With HISS, we obtain for a Si dangling bond (backed by three Si, a centre of the Pb family) near the interface of Si(110)/SiO2/HfO2 system (0.6 Å into the Si from interface 4, the lower (110) face of Si against SiO2) (remark: one site in one model; the same calculation in HSE06 failed its lab check) a +1/0 trap level above the silicon valence band edge of 0.08 eV and a 0/-1 trap level above the silicon valence band edge of 1.23 eV.
With DD-RSH-CAM, we obtain for a gold-for-hafnium substitution in tetragonal HfSiO4 (hafnium silicate) (I41/amd, no. 141) a 0–0 transition energy for electron capture starting from charge state -1 of 5.59 eV, a reorganisation energy λ for electron capture by a centre of charge -1 of 1.33 eV, an average phonon energy for electron capture in charge state -1 of 89 meV, a lower limit on the Huang–Rhys factor for electron capture by a center of charge -1 of 15.0, a classical energy barrier to non-radiative electron capture by the defect in charge state -1 of 3.41 eV and a free-to-bound emission peak (radiative electron capture, initial q = -1) of 4.26 eV.
With r²SCAN+rVV10, we obtain for the etch step *ZnBr + HBr(g) → *ZnBr-Br + H (on 1 S), where Br is shared with Zn (HBr splitting its H-Br bond; once the site has reacted with 1 HBr) on bare zinc-blende ZnS(110) (1.22 nm² cell) (remark: the saddle covers only a later part of the step) a Bader charge of the reacting Zn atom at the transition state of 1.01 e, a Bader charge of the reacting S atom at the transition state of -0.48 e, a Bader charge of the reacting Br atom at the transition state of -0.62 e and a Bader charge of the reacting H atom at the transition state of 0.06 e.
With optB88-vdW//rev-vdW-DF2, we obtain for the reaction Ru(acac)3* → Ru(acac)2* + acac* on Ru(0001) precovered with 5.7 NH per nm² (1.59 nm² cell, acac: acetylacetonate) (remark: the same calculation in rev-vdW-DF2 missed its lab check on clean surfaces' barriers; the barrier may be far too high, as the path may not begin at the reactant's lowest pose; any barrier to entering the layer is left out; DFT didn't follow the whole path) a TS energy vs. gas-phase reactant of -1.35 eV.
With PBE0-D3(BJ)//ωB97X-D3(BJ), we obtain for gaseous MoCl3(NCMe) (name: (acetonitrile)trichloromolybdenum) (remark: not checked against measurements) a VDE of the rearranged anion of 3.08 eV.
Calculations on an In atom (neighbours O at 2.12, 2.13, 2.14, 2.22, 2.26 and 2.27 Å; nearest metal Zn at 2.98 Å; 3.53 Å from the defect) at an O vacancy (charge +2; the missing O was bonded to 2 Ga; nearest metals Ga at 1.6 Å, Ga at 2.7 Å, Zn at 2.8 Å, Ga at 3.1 Å and In at 3.5 Å) in amorphous In-Ga-Zn oxide (In:Ga:Zn = 1:3:2) with r²SCAN (remark: not checked against measurements; a learned potential made the glass; includes a lasting rearrangement of the glass; without the cell's charged background, about 0.2 eV higher per unit of positive charge; with the core hole its sign may differ) yield an initial-state In 1s core-level shift (CLS) from the mean In binding energy in the defect-free film of -0.44 eV and an In 1s binding energy shift without final-state effects, relative to the same atom in the absence of the defect of -0.58 eV.
With GGA-PBEsol, we obtain for polar o-Hf0.5Zr0.5O2 with 3.12% of the cations replaced by Ba and 1.56% of the O sites left vacant as compensation ((001) film at 0% biaxial strain, one quasi-random Zr16Hf15BaO63 cell, uniform polarization reversal with the polar and spacer layers swapping roles) (remark: not checked against measurements) an energy difference between the reversed and initial states at fixed dopant positions of 26.1 meV per formula unit and a spontaneous polarisation along c, taken as half the switched charge of 49.5 μC cm⁻².
With r²SCAN molecular dynamics, we obtain for the recoil ejection of Hf from the surface of bare m-HfO2(-111) surface (kick 25° from the outward normal at a random open azimuth to the Hf atom, which has 6 Hf-O bonds to the surface and lies 0.91 Å below the highest atom, 1.31 nm² cell at 0 K, one trajectory after a recoil of 28.91 eV, the departing fragment being the kicked atoms with any ligands that hung on them, less any that have broken away) (remark: may be off, as the trajectory didn't conserve energy well) a surface-normal kinetic energy of the escaping fragment at 11.1 fs of 21.85 eV, a surface-normal kinetic energy of the escaping fragment at 21.53 fs of 18.99 eV, a surface-normal kinetic energy of the escaping fragment at 32.93 fs of 15.98 eV, a surface-normal kinetic energy of the escaping fragment at 44.68 fs of 13.60 eV, a surface-normal kinetic energy of the escaping fragment at 59.83 fs of 11.38 eV and a surface-normal kinetic energy of the escaping fragment at 74.12 fs of 7.31 eV.